compound; symmetry; system; method; remark; result
Ti₂CN (110); P4/mmm, tetragonal; d_slab = 4.2 Å; PBEsol; -; DOS within ~0.2 eV of EF 0.375 states/eV per atom
AlGa₂As₂Sb (100); I4̄m2, tetragonal; d_slab = 6.3 Å; PBEsol; doubtful: it includes the strain energy of another functional's geometry; surface energy σ 0.70 J m-2
TiZr₄C₅ (100); C2/m, monoclinic; d_slab = 4.7 Å; r²SCAN; -; DOS within ~0.2 eV of EF 0.925 states/eV per atom
MnZn; Pm-3m; neutral Mn vacancy, 32-atom cell, Zn-rich; PBEsol; -; defect formation enthalpy ΔHf 0.69 eV
Mo₂WTaS₈; Cm, monoclinic; two-dimensional structure, 2 ML; r²SCAN+D3(BJ); -; electron work function 5.91 eV
BiNaSSe (112̄0); R3m, rhombohedral; d_slab = 8.3 Å; PBEsol; doubtful: it includes the strain energy of another functional's geometry; surface energy σ 0.42 J m-2
CrSi2; I4/mmm; neutral Cr-on-Si antisite, 27-atom cell; r²SCAN; -; "DOS within ~0.4 eV of EF 0.247 states/eV per atom; spin polarization near EF 58.30 %; total spin moment per cell 2.025 μ_B; maximum local spin moment 2.601 μ_B"
Si₄H; -; two-dimensional structure, outermost H replaced by Cl; PBEsol; -; calculated band gap 0.76 eV
PAsO₄; Pnma, orthorhombic; vanadium atom occupying a P lattice site, 1 of 8 replaced; PBE+D3(BJ); -; substitution energy -0.22 eV
ZrSSe; -; two-dimensional structure; r²SCAN; -; ionization potential 6.24 eV
GaInSe₂; P3m1, trigonal; two-dimensional structure, 2 ML; r²SCAN+D4; -; calculated band gap 1.46 eV
Ca₄Te₃Se; Pm3̄m, cubic; Sb atom occupying a Se lattice site (Sb(Se)), 1 of 4 replaced; PBE; doubtful: the moment doesn't fit the electron count, so bands are partly filled on this k-mesh; "total spin moment per cell 0.779 μ_B; maximum local spin moment 0.169 μ_B"